compound & symmetry & method & V/N [Å3/atom] \\
\hline
C$_{4}$H$_{4}$Cl$_{2}$HgN$_{2}$ & C2/c, no. 15 & MACE-MPA-0+D3(BJ) (machine-learned potential) & 14.1 \\